Compound; Space group; Theory; Result
Ag4Bi2O5; Pnna; r²SCAN; "rms displacement at 298 K (Ag, a) 0.124 Å; rms displacement at 298 K (Ag, b) 0.134 Å; rms displacement at 298 K (Ag, c) 0.130 Å; rms displacement at 298 K (Bi, a) 0.101 Å; rms displacement at 298 K (Bi, b) 0.106 Å; rms displacement at 298 K (Bi, c) 0.109 Å"
In2 O6 V1 Zn1; P1; r²SCAN+U; "rms displacement at 298 K (Zn, a) 0.076 Å; rms displacement at 298 K (Zn, b) 0.076 Å; rms displacement at 298 K (Zn, c) 0.097 Å; rms displacement at 298 K (In, a) 0.065 Å; rms displacement at 298 K (In, b) 0.067 Å; rms displacement at 298 K (In, c) 0.070 Å"
Na4Zr2Si3O12; R-3c; r²SCAN; "rms displacement at 298 K (Na, c) 0.214 Å; rms displacement at 298 K (Na, perpendicular to c) 0.130 Å; rms displacement at 298 K (Zr, c) 0.062 Å; rms displacement at 298 K (Zr, perpendicular to c) 0.066 Å; rms displacement at 298 K (Si, c) 0.093 Å; rms displacement at 298 K (Si, perpendicular to c) 0.063 Å"
Ca1 La1 Mn1 Mo1 O6; Pc; r²SCAN+U; "rms displacement at 298 K (O, a) 0.091 Å; rms displacement at 298 K (O, b) 0.089 Å; rms displacement at 298 K (O, c) 0.094 Å"
B1 Cu2 In1 Se4; I-4; r²SCAN; "rms displacement at 298 K (Se, c) 0.092 Å; rms displacement at 298 K (Se, perpendicular to c) 0.090 Å"
CaPtIrO6; P-31c; r²SCAN; "rms displacement at 298 K (Ca, c) 0.079 Å; rms displacement at 298 K (Ca, perpendicular to c) 0.086 Å; rms displacement at 298 K (Pt, c) 0.076 Å; rms displacement at 298 K (Pt, perpendicular to c) 0.057 Å; rms displacement at 298 K (Ir, c) 0.079 Å; rms displacement at 298 K (Ir, perpendicular to c) 0.057 Å"
wolframite-type GaNbO4; -; r²SCAN; "rms displacement at 298 K (Ga, a) 0.065 Å; rms displacement at 298 K (Ga, b) 0.068 Å; rms displacement at 298 K (Ga, c) 0.061 Å; rms displacement at 298 K (Nb, a) 0.061 Å; rms displacement at 298 K (Nb, b) 0.060 Å; rms displacement at 298 K (Nb, c) 0.056 Å"
C2 Mn5; C2/c; r²SCAN; "rms displacement at 298 K (Mn, a) 0.072 Å; rms displacement at 298 K (Mn, b) 0.069 Å; rms displacement at 298 K (Mn, c) 0.064 Å; rms displacement at 298 K (C, a) 0.099 Å; rms displacement at 298 K (C, b) 0.077 Å; rms displacement at 298 K (C, c) 0.065 Å"
B1 Cu2 Ga1 S4; I-4; r²SCAN; "rms displacement at 298 K (S, c) 0.080 Å; rms displacement at 298 K (S, perpendicular to c) 0.077 Å"
Zn2FeCr3O8; R-3m; r²SCAN+U; "rms displacement at 298 K (O, c) 0.067 Å; rms displacement at 298 K (O, perpendicular to c) 0.067 Å"
Ag4 O4 Si1; P42/n; r²SCAN; "rms displacement at 298 K (Ag, c) 0.144 Å; rms displacement at 298 K (Ag, perpendicular to c) 0.137 Å; rms displacement at 298 K (Si, c) 0.108 Å; rms displacement at 298 K (Si, perpendicular to c) 0.102 Å; rms displacement at 298 K (O, c) 0.126 Å; rms displacement at 298 K (O, perpendicular to c) 0.122 Å"
Ga6 La1 Pd1; P4/mmm; r²SCAN; "rms displacement at 298 K (La, c) 0.109 Å; rms displacement at 298 K (La, perpendicular to c) 0.084 Å; rms displacement at 298 K (Pd, c) 0.098 Å; rms displacement at 298 K (Pd, perpendicular to c) 0.089 Å; rms displacement at 298 K (Ga, c) 0.089 Å; rms displacement at 298 K (Ga, perpendicular to c) 0.103 Å"
Bi2 Cl1 Dy1 O4; P4/mmm; r²SCAN; "rms displacement at 298 K (Cl, c) 0.136 Å; rms displacement at 298 K (Cl, perpendicular to c) 0.128 Å"
Bi2 Cl1 O4 Tm1; P4/mmm; r²SCAN; "rms displacement at 298 K (Cl, c) 0.136 Å; rms displacement at 298 K (Cl, perpendicular to c) 0.124 Å"
Cu1 Ge1 O3; P21/c; r²SCAN; "rms displacement at 298 K (O, a) 0.074 Å; rms displacement at 298 K (O, b) 0.079 Å; rms displacement at 298 K (O, c) 0.074 Å"
Ba3 F3 N1; P21/m; r²SCAN; "rms displacement at 298 K (Ba, a) 0.101 Å; rms displacement at 298 K (Ba, b) 0.104 Å; rms displacement at 298 K (Ba, c) 0.114 Å; rms displacement at 298 K (N, a) 0.118 Å; rms displacement at 298 K (N, b) 0.110 Å; rms displacement at 298 K (N, c) 0.153 Å"
ordered Ba0.8Ca0.2F2; I4/m; r²SCAN; "rms displacement at 298 K (Ba, c) 0.089 Å; rms displacement at 298 K (Ba, perpendicular to c) 0.090 Å; rms displacement at 298 K (Ca, c) 0.096 Å; rms displacement at 298 K (Ca, perpendicular to c) 0.096 Å; rms displacement at 298 K (F, c) 0.114 Å; rms displacement at 298 K (F, perpendicular to c) 0.114 Å"
Fe1 Ni3; P63/mmc; r²SCAN; "rms displacement at 298 K (Fe, c) 0.066 Å; rms displacement at 298 K (Fe, perpendicular to c) 0.065 Å; rms displacement at 298 K (Ni, c) 0.064 Å; rms displacement at 298 K (Ni, perpendicular to c) 0.064 Å"
Fe1 La2 Li1 O6; R-3; r²SCAN+U; "rms displacement at 298 K (O, c) 0.098 Å; rms displacement at 298 K (O, perpendicular to c) 0.092 Å"
Ga1 N1 O2 Zn2; Cmc21; r²SCAN; "rms displacement at 298 K (O, a) 0.074 Å; rms displacement at 298 K (O, b) 0.075 Å; rms displacement at 298 K (O, c) 0.077 Å; rms displacement at 298 K (N, a) 0.078 Å; rms displacement at 298 K (N, b) 0.072 Å; rms displacement at 298 K (N, c) 0.069 Å"
ordered Hf0.5Zr0.5S2; C2/m; r²SCAN+rVV10; "rms displacement at 298 K (Hf, a) 0.122 Å; rms displacement at 298 K (Hf, b) 0.078 Å; rms displacement at 298 K (Hf, c) 0.081 Å; rms displacement at 298 K (Zr, a) 0.135 Å; rms displacement at 298 K (Zr, b) 0.078 Å; rms displacement at 298 K (Zr, c) 0.083 Å"
Ba2 Ge1 S2 Te2; P21/m; r²SCAN+rVV10; "rms displacement at 298 K (Te, a) 0.129 Å; rms displacement at 298 K (Te, b) 0.145 Å; rms displacement at 298 K (Te, c) 0.112 Å; rms displacement at 298 K (S, a) 0.121 Å; rms displacement at 298 K (S, b) 0.104 Å; rms displacement at 298 K (S, c) 0.121 Å"
Al2 Cr1 Ga1 S6; C2/c; r²SCAN; "rms displacement at 298 K (Ga, a) 0.105 Å; rms displacement at 298 K (Ga, b) 0.098 Å; rms displacement at 298 K (Ga, c) 0.088 Å; rms displacement at 298 K (Al, a) 0.085 Å; rms displacement at 298 K (Al, b) 0.085 Å; rms displacement at 298 K (Al, c) 0.084 Å"
Br1 H1 O1 Sr1; C2/m; r²SCAN; "rms displacement at 298 K (Sr, a) 0.146 Å; rms displacement at 298 K (Sr, b) 0.116 Å; rms displacement at 298 K (Sr, c) 0.124 Å; rms displacement at 298 K (O, a) 0.132 Å; rms displacement at 298 K (O, b) 0.124 Å; rms displacement at 298 K (O, c) 0.143 Å"